Compound & Space group & Theory & Remark & Result \\
\hline
Al$_2$VO$_5$ & No. 15 & r2SCAN+U & - & max. atomic moment 0.80 Bohr magnetons; magnetization 0.00 T; energy by which FM order is favored over the best competing order -2 meV per magnetic atom \\
La$_2$Zn$_2$Cl & No. 166 & r2SCAN & the magnetic order is undecided & max. atomic moment 0.07 Bohr magnetons; magnetization 0.06 T; magnitude of the spin polarization at the Fermi level 3 % \\
V5Mn4Os & P4/mmm & r2SCAN & - & max. atomic moment 2.72 Bohr magnetons; magnetization 0.05 T; magnitude of the spin polarization at the Fermi level 7 % \\
Sc$_9$Ga$_3$O$_2$ & No. 164 & r2SCAN & - & max. atomic moment 0.26 Bohr magnetons; magnetization 0.17 T; magnitude of the spin polarization at the Fermi level 14 %; energy by which FM order is favored over the best competing order 4 meV per magnetic atom \\
thiospinel CuTi$_2$S$_4$ & - & r2SCAN+rVV10 & - & max. atomic moment 0.30 Bohr magnetons; magnetization 0.07 T; magnitude of the spin polarization at the Fermi level 53 %; energy by which FM order is favored over the best competing order 5 meV per magnetic atom \\
La$_2$FeGa$_{10}$ & No. 139 & r2SCAN & - & max. atomic moment 2.33 Bohr magnetons; magnetization 0.00 T; magnitude of the spin polarization at the Fermi level 0.00 %; energy by which FM order is favored over the best competing order -28 meV per magnetic atom \\
MgMnTi$_2$O$_6$ & No. 146 & r2SCAN & - & max. atomic moment 4.04 Bohr magnetons; magnetization 0.00 T; energy by which FM order is favored over the best competing order -6 meV per magnetic atom \\
Co3Ru & P-6m2 & r2SCAN & - & max. atomic moment 1.94 Bohr magnetons; magnetization 0.00 T; magnitude of the spin polarization at the Fermi level 0.00 %; energy by which FM order is favored over the best competing order -24 meV per magnetic atom \\
Mo3Ni3C & Fd-3m & r2SCAN & the magnetic order is undecided & max. atomic moment 0.20 Bohr magnetons; magnetization 0.10 T; magnitude of the spin polarization at the Fermi level 15 %; energy by which FM order is favored over the best competing order 1 meV per magnetic atom \\
ScHf & P-6m2 & r2SCAN & the magnetic order is undecided & max. atomic moment 0.11 Bohr magnetons; magnetization 0.05 T; magnitude of the spin polarization at the Fermi level 1 %; energy by which FM order is favored over the best competing order 2 meV per magnetic atom \\
Co$_3$Ga$_2$Sb$_2$ & No. 71 & r2SCAN & the magnetic order is undecided & max. atomic moment 1.04 Bohr magnetons; magnetization 0.19 T; magnitude of the spin polarization at the Fermi level 12 %; energy by which FM order is favored over the best competing order 2 meV per magnetic atom \\
Cs$_2$MnSn$_3$O$_8$ & No. 160 & HSE06 & - & max. atomic moment 4.19 Bohr magnetons; magnetization 0.00 T; energy by which FM order is favored over the best competing order -2 meV per magnetic atom \\
Fe5GeB2 & I4/mcm & r2SCAN & - & max. atomic moment 2.63 Bohr magnetons; magnetization 1.65 T; magnitude of the spin polarization at the Fermi level 44 %; energy by which FM order is favored over the best competing order 23 meV per magnetic atom \\
Sc$_2$V$_3$O$_8$ & No. 12 & r2SCAN & - & max. atomic moment 1.38 Bohr magnetons; magnetization 0.00 T; energy by which FM order is favored over the best competing order -15 meV per magnetic atom \\
Mn$_2$Zn$_5$ & No. 15 & r2SCAN & - & max. atomic moment 3.73 Bohr magnetons; magnetization 0.00 T; magnitude of the spin polarization at the Fermi level 0.00 %; energy by which FM order is favored over the best competing order -33 meV per magnetic atom \\
Ti$_2$VO$_4$ & No. 43 & r2SCANh & - & max. atomic moment 1.96 Bohr magnetons; magnetization 0.16 T; energy by which FM order is favored over the best competing order 3 meV per magnetic atom \\